Calculated properties

r2SCAN+D3(BJ) run on RuCl2Br in Cc, V_Cl^× (site 1 of 2), 32-atom supercell, elemental reference states finished: defect formation energy = 2.76 eV
mTASK run on In4Al3AsSb6 in Cm, As_i^×, 42 atoms per supercell (remark: doubtful: the moment doesn't fit the electron count, so bands are partly filled on this k-mesh) finished: net spin moment of the cell = 0.528 μB, largest spin moment on one atom = 0.070 μB